Q: What does PBEsol+D3(BJ) give for InAlO3 (space group R3m) (+1.5% uniaxial strain along [11-20])?
A: The strain energy per atom is 1.428 meV atom⁻¹ and the longitudinal stress in uniaxial tension (+) or compression (−) is 2.759 GPa.